Simulation summary

low-density a-InGaZnO4 (ρ = 5.53 g/cm³), O atom (bonded to 2 In and 1 Ga; 3.99 Å from the defect) at interstitial H (charge -1; as H on metal; nearest metals Ga at 1.5 Å, Ga at 2.5 Å, Ga at 2.6 Å, Zn at 3.2 Å and Ga at 3.4 Å) by LAK on r2SCAN geometries (remark: such values missed their lab check; a learned potential made the glass; usually not the lowest form at this charge; includes a lasting rearrangement of the glass) -> ¹⁷O quadrupole coupling C_Q (eQV_zz/h) 3.55 MHz